First-principles data

When Hf3FeNi2 (P4/mmm, no. 123) is calculated with MS0, the calculated band gap is 0.00 eV.
When RuRhNi2Cu8 (I4/mmm) is calculated with DFT (r2SCAN) (remark: doubtful), the net moment is 0.20 μB per atom.
When Mn2Ni3 (R-3m, no. 166) is calculated with MS-PBEl, the spin polarisation near the Fermi level is -24.64 %.
We ran hybrid DFT (HSE06) on SnS2O8 (C2/m, no. 12) (at 1 GPa) and found that its mean electron mass is 0.71 electron masses.
We ran DFT (r2SCAN) on NaAgBaCrV2O8 (P3m1) and found that its energy of formation is -2.40 eV per atom.
When AgLiWO4 (I-4) (on the lattice of NaLiWO4) is calculated with G0W0+BSE, the binding energy of the lowest direct exciton is 1.583 eV, the energy of the lowest bright exciton is 4.137 eV and the refractive index at 589 nm with excitons is 1.828.
We ran DFT (PBEsol) on Ce2FeGe4 (Amm2) (+1% uniaxial strain along [100]) and found that its net moment is 0.13 μB per atom.
When Ti2TaV3C4 (P-3m1, no. 164) (at 8 GPa) is calculated with DFT (r2SCAN), the net moment is 0.23 μB per atom.
We ran DFT-LDA on ordered Sn0.5Ge0.5Pb2 (Cm, no. 8) and found that its density of states within about 0.2 eV of the Fermi level is 0.233 states/eV per atom.
When AgAuNiSn (P3m1, no. 156) (at 2.5 GPa) is calculated with DFT (PBEsol), the volume is 16.6 Å³ per atom.
We ran mBJ on Ta2O5 (C2/m) (+4.5% shear strain between [001] and [010]) and found that its onset of strong absorption (10 per μm) is 5.122 eV, its reflectance at 589 nm is 7.937 %, its refractive index at 589 nm is 1.784, its extinction coefficient at 589 nm is 0.000, its refractive index at 193 nm is 2.040 and its extinction coefficient at 193 nm is 0.522. Measurements on unstrained Ta2O5 (phase not stated) find a refractive index of 2.28 (at 400 nm).
We ran DFT (r2SCAN) on CrRuP (Pnma, no. 62) and found that its onset of strong absorption (10 per μm) is 0.981 eV, its reflectance at 589 nm is 54.74 %, its refractive index at 589 nm is 4.793, its extinction coefficient at 589 nm is 2.967, its refractive index at 193 nm is 1.933 and its extinction coefficient at 193 nm is 2.019.
We ran DFT (PBEsol) on Ge5C7 (Cm, no. 8) and found that its density of states within about 0.4 eV of the Fermi level is 0.191 states/eV per atom.
When InVO4-V (ε_biax = +1.6% in the (001) plane) is calculated with AM05, the calculated band gap is 1.64 eV.
When C10Br8N2 (P21/c) (at 2 GPa) is calculated with r2SCAN+D3(BJ) (remark: doubtful), the hole mass (harmonic mean over directions) is 2.580 m_e.
We ran DFT (PBEsol) on PuIr2Si2 (P4/nmm) (remark: not the ground state) and found that its volume is 16.4 Å³ per atom.